DFT results

Q: What does PBEsol give for polar orthorhombic (Pca21) Hf0.5Zr0.5O2 with Mg on 6.25% of the cation sites and compensating vacancies on 3.12% of the O sites ((111) film at -2% biaxial strain, one quasi-random Hf15Zr15Mg2O62 cell, single domain, axis 1 the long one and 3 along the polarization as counted from fluorite) (remark: not checked against measurements)?
A: The piezoelectric strain coefficient d33,f of a clamped thin film, normal to the film plane is -3.60 pm/V.

Q: What does r²SCAN give for polar orthorhombic (Pca21) HfO2 with Lu on 6.25% of the cation sites and compensating vacancies on 1.56% of the O sites ((111) film at +2% biaxial strain, one quasi-random Hf30Lu2O63 cell, single domain, axis 1 the long one and 3 along the polarization as counted from fluorite) (remark: not checked against measurements)?
A: The piezoelectric strain coefficient d33,f of a clamped thin film, normal to the film plane is -0.15 pm/V.

Task: estimate the LDA result for vacancy-compensated Ba-doped Pca2₁ HfO₂, Ba on 6.25% of cation sites and vacancies on 3.12% of O sites ((111) film at -2% biaxial strain, one quasi-random Hf30Ba2O62 cell, single domain, axis 1 the long one and 3 along the polarization as counted from fluorite) (remark: not checked against measurements).
Answer: piezoelectric strain coefficient d33,f of a clamped thin film, normal to the film plane -5.77 pm/V